Task: estimate the r²SCAN result for the C_S–V_W pair in 2H-tungsten disulfide (2H polytype, at the measured lattice, charge -2, C1 symmetry, local vibrational mode: the 2nd highest of 4).
Answer: ν_harm 749 cm-1 and harmonic wavenumber ν̃ with the defect's carbon-12 atom replaced by carbon-13 725 cm-1